{"compound": "beta-silicon nitride", "system": "O-vacancy pair (O_N–V_N), first N site 3-coordinate by Si, mean 1.73 Å, second N site 3-coordinate by Si, mean 1.74 Å, spin-only moments 1 μB (charge -1) and 0 μB (charge -2)", "method": "DD-r2SCAN", "remark": "such values missed their lab check", "Franck–Condon relaxation energy in charge state -1 after a vertical transition from charge state -2 [eV]": 1.02, "Huang–Rhys factor on the q = -1 potential energy surface, starting from the q = -2 structure": 27, "ħΩ (charge -1, -1/-2 configuration coordinate) [meV]": 33, "Franck–Condon relaxation energy in charge state -2 after a vertical transition from charge state -1 [eV]": 0.87, "Huang–Rhys factor on the q = -2 potential energy surface, starting from the q = -1 structure": 20, "ħΩ (charge -2, -1/-2 configuration coordinate) [meV]": 36}
{"compound": "OH-terminated monoclinic ZrO₂(001) (7.5 bridging OH nm⁻²)", "system": "band of the O-H stretch of weakly hydrogen-bonded OH bonded to two Zr (2 modes per cell) at the reacting site after the step O-H* + HfCl4 → O-HfCl3* + HCl, lateral cell size 1.1 nm²", "method": "DFT-PBEsol", "remark": "the product may have lower forms", "average length of the stretching bonds [Å]": 0.978}
{"compound": "amorphous InGaZnO₄ with 6.9 OH groups per square nanometer", "system": "reaction O-SnBr3* + H2O → O-SnBr2(OH)* + HBr (co-reactant's ligand exchange; following O-H* + SnBr4 → O-SnBr3* + HBr; the grafted Sn is bonded to three O of the surface), 1.16 nm² slab cell", "method": "ωB97M-V//r2SCAN+rVV10", "remark": "r2SCAN+rVV10 missed its lab check on barriers; a lower path may exist; one patch of a glass that a learned potential made; other bonds change too; the barrier may be largely the molecule's release from another site; the saddle may be that of another motion", "surface reaction barrier from the adsorbed reactant, E_act [eV]": 1.57, "E_TS relative to separated reactants [eV]": 0.48, "reverse activation barrier with an intermediate as starting state [eV]": 0.59, "overall activation energy, largest rise from any state to a later one, with desorption included [eV]": 1.93}
{"compound": "Cu monomer on Mo(110) with a quarter of the first-layer atoms replaced by Au", "method": "transition-state theory on RPBE", "remark": "not checked against measurements; the added element's arrangement is assumed; the prefactor is assumed, and may be tenfold off", "site-exchange rate per path with a top-layer atom, 25 °C [s⁻¹]": 310000, "site-exchange rate per path with a top-layer atom, 100 °C [s⁻¹]": 1.1e+07, "site-exchange rate per path with a top-layer atom, 250 °C [s⁻¹]": 7.5e+08, "site-exchange rate per path with a top-layer atom, 400 °C [s⁻¹]": 8.2e+09}
{"compound": "GaN(10-10) fully covered with Ga–NH₂ and N–H groups (one adsorbate per top-layer Ga or N)", "system": "band of the Ga-N stretch of NH2 bonded to Ga (2 modes per cell) at the reacting site after the step N-H* + HfCl4 → N-HfCl3* + HCl, lateral cell size 1.0 nm²", "method": "DFT-PBEsol", "remark": "the product may have lower forms", "harmonic freq. (intensity-weighted avg.) [cm⁻¹]": 607}
{"compound": "CoSi (cobalt monosilicide)", "space_group": "P2₁3", "system": "free-standing 0.62 nm thick (110) film, 12 layers, Si on both surfaces, cut plane 0.58 Å above the next Co/Si layer, 3.7 H per nm² as an ordered adlayer on the top surface", "method": "PBEsol on rescaled r2SCAN geometries", "remark": "functionals differ widely on its moments", "max. site magnetic moment [Bohr magnetons]": 0.37, "lowest site magnetic moment (largest moment taken as positive) [Bohr magnetons]": 0.00, "net magnetic moment per 17-atom cell (sum of atomic moments) [Bohr magnetons]": 0.89}
{"compound": "Ga-site vacancy close to the HfO₂/GaN(0001) interface", "system": "0.9 Å deep in GaN from interface 1, the Ga-polar (0001) face of GaN in contact with HfO₂, coordinated by 3 N and 1 O", "method": "DFT-HSE06", "remark": "one site in one model", "net magnetic moment (spin only) in charge state -3 [Bohr magnetons]": 0.00, "shortest interatomic distance across the vacant site, O-N, for charge state q = -3 [Å]": 3.42}
{"compound": "MoC (molybdenum monocarbide)", "space_group": "P-6m2", "system": "vacancy-mediated Ga diffusion, on the Mo sublattice, in a pair with one Mo vacancy", "method": "optB86b-vdW on r2SCAN geometries", "remark": "the same calculation in r2SCAN missed its lab check", "extrinsic diffusion activation energy (fixed vacancy concentration) [eV]": 2.32}